Computed values

m-zirconia, substitutional Sr impurity at the Zr site complexed with a substitutional Cl impurity at the O site, charge -2, spin 1/2, on the O site with 3 Zr at a mean 2.09 Å, about C1 symmetry, nucleus: Zr with 7 O at 2.06 to 2.30 Å, 3.09 Å from the atom with the most spin; PBEsol on HSE06 geometries (remark: hardly checked against measurements for such a metal; much of the isotropic part may be the PAW potential's error; the isotropic part is numerically unsure by about 3 MHz; the orbital term is left out, and may be large; the isotropic part lacks core polarization); isotropic ⁹¹Zr hyperfine coupling a: 27.0 MHz